formula, space group, case, method, remark, hole effective mass (harmonic mean over directions) [m₀]
ZnSnO2, P4mm, -, LDA (VWN), doubtful, 1.046
Zn2SSe, P3m1, -, PBE, -, 0.379
Be2SnSiN4, Ama2, -, vdW-DF, -, 0.710
Al3B5N8, Pmm2, pressure: 0.5 GPa, rev-vdW-DF2, doubtful, 1.104